1. FeTaF6 (Fm-3m): r2SCAN+rVV10 DOS within ~0.2 eV of E$_{F}$ 0.604 states/eV per atom, spin polarization near E$_{F}$ -100 %, maximum local spin moment 3.471 μB
2. tetragonal In$_{2}$AuBaGe (I4mm): HSE06 DOS within ~0.2 eV of E$_{F}$ 0.259 states/eV per atom
3. trigonal Al$_{2}$Au$_{2}$CaSr (P$\bar{3}$m1): PBEsol DOS within ~0.2 eV of E$_{F}$ 0.633 states/eV per atom, Voigt–Reuss–Hill shear modulus 26.13 GPa, modulus of elasticity (Hill average) 68.33 GPa, elastic tensor component C$_{11}$ 118.4 GPa, elastic tensor component C$_{12}$ 49.96 GPa, elastic tensor component C$_{13}$ 44.55 GPa
4. Zr4AgGa (I422): LDA DOS within ~0.2 eV of E$_{F}$ 1.162 states/eV per atom